Calculated properties

Compound, Symmetry, Case, Theory, Remark, Result
Hf in place of one Al atom 2.9 Å below the Al-terminated NiAl(100) surface, -, -, r2SCAN+rVV10 on rescaled rev-vdW-DF2 geometries, the same calculation in rev-vdW-DF2 missed its lab check on pure metals; the clean slab may be magnetic, "substitution energy E_sub (Hf on the Al site, elemental solid reference states) 0.79 eV"
"CHOH(ads) → HCO(ads) + H(ads) on HfSi(210) (Si termination, b < c < a setting)", -, -, rev-vdW-DF2, not checked against measurements, Δ_rE for separately adsorbed species -0.50 eV
bare GaN(10-10), -, "ordered monolayer of the amine C10H6F17N (R-NH2 → RNH2*, R = 1H,1H,2H,2H-perfluorodecyl)", rev-vdW-DF2, "this kind of calculation missed its lab check; at one density or more, protons moved, so the layer isn't quite the equation's product", "surface coverage that minimizes the energy per molecule (out of 2.03, 2.43 and 3.04) 2.03 molecules/nm²"
alpha-quartz silica, -, "Sn replacing Si complexed with S replacing O, spin-polarized, total moment 1 μB at charge state +1 and 0 μB at charge state 0", HSE06 + one-dimensional multiphonon theory, "depends on where the coupling is taken; such values missed their lab check badly, and real capture can be far faster", "hole-capture cross section of the 0 charge state at 300 K, direct multiphonon process 2.2e-15 cm²; hole-capture cross section of the 0 charge state at 150 K, direct multiphonon process 2.8e-15 cm²; hole-capture cross section of the 0 charge state at 450 K, direct multiphonon process 2e-15 cm²; direct multiphonon rate coefficient for hole capture at T = 300 K into the defect with initial charge q = 0 1.3e-08 cm³/s; activation energy of the hole capture cross section near 300 K for charge state 0 -0.01 eV"
"Ge(111), with one Br on each top Ge atom", -, "etch step (*Ge)3GeBr + HF(g) → (*Ge)2GeBrF + *GeH (HF breaking the Ge-Ge back bond), 1.25 nm² cell", RPBE//r2SCAN+rVV10, r2SCAN+rVV10 missed its lab check on barriers; a higher saddle may lie on the way; other bonds change too; the product probably lies well above its usual form, reverse barrier 0.90 eV
"free-standing defect-free H-phase WSe2 monolayer with one Ta adatom, at 2% biaxial tensile strain", -, -, rev-vdW-DF2 on r2SCAN+rVV10 geometries, the same calculation in r2SCAN+rVV10 missed its lab check, "E_bind at the most favourable binding site, free-atom reference, positive when bound 4.52 eV"
"Si(100)-(2×1), with one Cl on each dimer atom", -, "one impact of a neutral 25 eV F atom, incident along the normal, aimed at a point 0.1 Å from the highest Si atom, on a line that passes 0.75 Å from Cl 1.9 Å above the top and 0.10 Å from Si at the top, slab at 0 K, at the moment of the greatest force on the projectile", DFT (r2SCAN), "not checked against measurements; one trajectory, not a mean", potential energy referenced to the undisturbed surface and a distant projectile 9.50 eV
interstitial O in amorphous In-Zn oxide (In:Zn = 2:1), -, "at a site where it rests at charge 0 as a peroxide ion, with O bonded to In at 2.26 Å, In at 2.31 Å, In at 2.34 Å, and O bonded to In at 2.22 Å, In at 2.33 Å, Zn at 2.47 Å, Fermi level at the conduction band minimum, against ½O2", HISS, "a learned potential made the glass; not checked against measurements, and a related check on crystals missed; a single hole may be bound too weakly; one site in one model; includes a lasting rearrangement of the glass", ΔE_f (charge -1) -0.13 eV
c-indium oxide, -, "Zn replacing In complexed with Ti replacing In, charge +1, spin 1/2, on the In site with 6 O at a mean 2.19 Å and the In site with 6 O at a mean 2.19 Å, about C1 symmetry, nucleus: In with 6 O at 2.15 to 2.19 Å, 2.16 Å from the atom with the most spin", PBEsol on HSE06 geometries, "a lower, rearranged state exists; the isotropic part lacks core polarization", A_iso(¹¹⁵In) -107 MHz; anisotropic ¹¹⁵In hyperfine interaction constant b (A∥ = a + 2b) -2.24 MHz
hydrogen transfer from adsorbed BH2N(C(CH3)(NCH3))(CH3) to the Ru(10-11) surface leaving adsorbed BHN(C(CH3)(NCH3))(CH3), -, -, harmonic transition-state theory on rev-vdW-DF2, "this method missed its lab check on barriers; a lower, chelated state may have been missed", log10 of the forward rate constant in s⁻¹ at 200 °C 12.0; log10 of the forward rate constant in s⁻¹ at 300 °C 12.3; log10 of the forward rate constant in s⁻¹ at 400 °C 12.4
BiSbTe3, No. 10, "Ba replacing Bi, atomically ordered alloy, each species in equilibrium with its pure elemental phase", hybrid DFT (HSE06), an unsure finite-size correction; not checked against measurements, "defect formation energy with E_F halfway between the VBM and CBM -2.75 eV; ground-state defect charge for E_F − E_V = E_g/2 -1 e; defect formation energy ΔH_D,q (q = -1, E_F = E_V) -2.43 eV"
the 180° domain wall on (010) in polar orthorhombic (Pca21) HfO2, -, "with the tetragonal pattern kept and the polar layers shifted by half a cell, strained across the polar axis by +1.5% along a and 0% along b", r2SCAN+rVV10, not checked against measurements, "calculated band-gap energy (of a single domain, on the supercell's k-mesh) 5.0 eV; calculated band-gap energy (with the walls, on the supercell's k-mesh) 4.9 eV; ΔE_VBM relative to a single domain 0.05 eV; E_c − E_c(single domain) 0.01 eV"
"*CH3CH2OH → *CH2CH2OH + *H on CH2CHCHCH2*-precovered Mo(110), 1.8 CH2CHCHCH2* nm⁻²", -, surface cell area 1.12 nm², harmonic transition-state theory on RPBE//rev-vdW-DF2, the layer has a lower arrangement that the search missed, "log10 of the forward rate constant in s⁻¹ at 200 °C 2.9; log10 of the forward rate constant in s⁻¹ at 300 °C 4.6; log10 of the forward rate constant in s⁻¹ at 400 °C 5.8; log₁₀(k_−1/s⁻¹), reverse step, per site with θ = 1 for each reacting adsorbate, T = 300 °C 3.8"
monoclinic ZrO2, P21/c, "Pd on Zr's site, charge -3, spin 1/2, about C1 symmetry, nucleus: Zr with 7 O at 2.06 to 2.32 Å, 2.93 Å from the atom with the most spin", hybrid DFT (HSE06), not checked against measurements, e²qQ/h (⁹¹Zr) 19.0 MHz; quadrupole asymmetry parameter 0.49
β-Si3N4(0001) with 6.0 NH2 and 6.0 NH per nm², -, "reaction Fe(CO)5 → Fe(CO)4* + CO (neutral ligand's displacement), 1.50 nm² cell", r2SCAN+rVV10, -, "q_B(reacting N, TS) -1.50 e; q_B(reacting Fe, TS) 0.91 e; q_B(reacting C, TS) 1.03 e"
gaseous HfCl(NH2)2, -, name: diamidochlorohafnium, G0W0@ωB97X-D3(BJ)//ωB97X-D3(BJ), not checked against measurements, "IE of occupied level 1, numbered from the top with degenerate levels merged 6.5 eV; IE of occupied level 2, numbered from the top with degenerate levels merged 10.1 eV; IE of occupied level 3, numbered from the top with degenerate levels merged 11.6 eV; IE of occupied level 4, numbered from the top with degenerate levels merged 12.3 eV; IE of occupied level 5, numbered from the top with degenerate levels merged 13.2 eV; IE of occupied level 6, numbered from the top with degenerate levels merged 13.9 eV"
CdMg3Te4, No. 215, "Mo at an interstitial site, ordered alloy", DD-RSH-CAM, a lower state may be missing; the guest may have taken a host atom's site; a further charge may be stable; this method missed its lab check, q_min (lowest stable charge state) -1 e
short-circuited capacitor of tetragonal P4mm KNbO3(001) with TiN(001) electrodes, -, "16 cation planes thick, ending in NbO2 below and KO above, rock-salt TiN strained to fit the film, started as one domain, polarized away from the top interface", RPBE on r2SCAN+rVV10 geometries, "the same calculation in HSE06 missed its lab check; the electrode is strained by up to 6.0%; sensitive to the k-mesh; carriers spilled into the film in r2SCAN+rVV10, so barriers and fields reflect a pinned band edge, not the interface", Φ_n (P pointing away from the interface) -0.42 eV; electron barrier Φ_e at the interface with positive bound polarization charge -0.33 eV; hole injection barrier at the electrode from which the polarization points away 2.06 eV; hole barrier height for polarization directed toward the interface 1.97 eV
gas-phase oxidative-addition pathway from CoCl2 + H2O to CoH(OH)Cl2, -, -, PBE0-D3(BJ) on a saddle from the learned potential OrbMol-v2, not checked against measurements; DFT didn't confirm this saddle, transition-state electronic energy relative to the separated reactants (quartet path) 227.4 kJ/mol
zinc-blende indium phosphide, No. 216, "Pt replacing In, energetically preferred configuration in each charge state", hybrid DFT (HSE06), the spin is unsure, "hydrostatic strain-induced shift in formation energy for charge state q = -1 at ΔV/V = -1.5%, with E_F at the valence band maximum -94 meV; hydrostatic strain-induced shift in formation energy for charge state q = -1 at ΔV/V = +1.5%, with E_F at the valence band maximum 89 meV; formation energy shift for q = -1 at E_F = E_V under -2% in-plane biaxial strain on (001), energetically preferred orientation -279 meV; formation energy shift for q = -1 at E_F = E_V under +2% in-plane biaxial strain on (001), energetically preferred orientation -93 meV; change in defect formation energy at -1% strain under uniaxial stress along [110] for charge state -1, most favorable orientation, Fermi level at the VBM -94 meV; change in defect formation energy at +1% strain under uniaxial stress along [110] for charge state -1, most favorable orientation, Fermi level at the VBM -56 meV"
hydroxylated (0001) surface of wurtzite ZnO with 5.6 bridging OH groups per nm², -, "surface Zn atom (bonded to 4 O; 1.3 Å below the adsorbate-free surface's top heavy atom; Zn-O 1.97 to 2.08 Å; one of 2 alike) beside reacted SiH4 (split into SiH3 (on O) and H (on Zn)), adsorption density 0.92 nm⁻²", PBEsol ΔSCF on r2SCAN+rVV10 geometries, "its lab check passed, but had no case like this; the slab has an unscreened polarization field; the slab's own field lowers the top's lines by roughly 0.2 eV against the substrate's; other products may be lower", ΔE_B(Zn 2p3/2) relative to the substrate line 0.54 eV
BOC(CH3)(CHC(CH3)(O)) on Ir(100), -, -, rev-vdW-DF2, -, net charge of the adsorbed species by Bader analysis -0.20 e; adsorption-induced work function shift Δφ for a surface area of 1.19 nm² per adsorbate -0.62 eV; highest harmonic wavenumber of the adsorbate 3042 cm^-1
bilayer of H-MoSeTe (Te-Mo-Se from the bottom) on H-MoSeTe (Se-Mo-Te from the bottom) in AbA BcB stacking, -, "stacking order: bottom → top, anions: uppercase", rev-vdW-DF2, not checked against measurements; sensitive to the choice of valence shells, spacing of the atomic planes bounding the van der Waals gap 3.546 Å
5-layer stack of InSe in AbbA BccB CaaC BccB AbbA stacking, -, "stacking order: bottom → top, anions: uppercase", r2SCAN+rVV10, not checked against measurements, change in average atomic-site electrostatic potential from layer 1 to layer 2 (numbered from the bottom up) 13.0 mV; interlayer charge transfer (electrons moving from layer 1 up to layer 2) 0.19 ×10¹² cm⁻²; change in average atomic-site electrostatic potential from layer 2 to layer 3 (numbered from the bottom up) -0.7 mV; interlayer charge transfer (electrons moving from layer 2 up to layer 3) 0.31 ×10¹² cm⁻²; change in average atomic-site electrostatic potential from layer 3 to layer 4 (numbered from the bottom up) 0.7 mV; interlayer charge transfer (electrons moving from layer 3 up to layer 4) -0.31 ×10¹² cm⁻²